First-principles data

r2SCAN on HSE06 geometries gives Mg on B's site next to a vacancy of N in BN [F-43m] (charge +1, spin 1/2, about C3v symmetry) a net unpaired spin on all boron atoms combined of 0.60 electrons, a net unpaired spin on all magnesium atoms combined of 0.16 electrons and a net unpaired spin on all nitrogen atoms combined of 0.24 electrons.
r2SCAN on HSE06 geometries predicts that a Mg$_{\mathrm{Ga}}$-B$_{\mathrm{Ga}}$ pair in wurtzite GaN (charge 0, spin 1/2, about C1 symmetry) has a net unpaired spin on all boron atoms combined of 0.00 electrons, a net unpaired spin on all gallium atoms combined of -0.02 electrons, a net unpaired spin on all magnesium atoms combined of 0.00 electrons and a net unpaired spin on all nitrogen atoms combined of 1.02 electrons.
PBEsol on HSE06 geometries predicts that a Mg$_{\mathrm{Si}}$-B$_{\mathrm{C}}$ pair in 4H-SiC [P6$_{3}$mc, hexagonal] (4H polytype, charge -2, spin 1/2, on the quasi-cubic site of C and the quasi-cubic site of Si, about C3v symmetry) has a net unpaired spin on all boron atoms combined of 0.47 electrons, a net unpaired spin on all carbon atoms combined of 0.28 electrons, a net unpaired spin on all magnesium atoms combined of 0.10 electrons and a net unpaired spin on all silicon atoms combined of 0.15 electrons.